Calculated properties

Compound, Space group, Method, Result
tetragonal Br2CsF, "P4/mmm, no. 123", r2SCAN+rVV10, incompressibility 21 GPa
chalcopyrite As2BeSi, -, DFT-HSE06, volume 18.9 Å³ per atom
rhombohedral BaBi3Po6, "R-3m, no. 166", r2SCAN+rVV10, magnetization M 0.00 μB per atom
rhombohedral P3Sn, "R-3m, no. 166", isotropic Eliashberg theory in r2SCAN, isotropic Eliashberg T_c 0.1 K